First-principles data

crystal  symmetry  theory  formation energy from the elements [eV per atom]
Ba4AlSi3  Pmm2  DFT-r2SCAN  -0.46
Gd2Sn2O7 (gadolinium stannate)  Fd-3m  DFT-r2SCAN  -2.81